DFT results

crystal & space group & theory & E_ads(S) from HSE06+D4 [eV] \\
\hline
stannite Cu2ZnGeSe4 (101) surface & I-42m, #121 & the study of adsorption in HSE06+D4 (starting from r2SCAN's structures) & -0.70 \\
rhombohedral Pd4Pb (0001) surface & R-3m, #166 & the study of adsorption in HSE06+D4 (starting from r2SCAN's structures) & -1.23 \\